Calculated properties

* CaZnCdSeO<sub>6</sub> in R3: r2SCAN meta-GGA (remark: doubtful) reciprocal of the direction-averaged inverse hole effective mass 5.271 m₀
* Ba<sub>4</sub>SrTe<sub>5</sub> in R-3m: GGA-PBEsol reciprocal of the direction-averaged inverse hole effective mass 0.360 m₀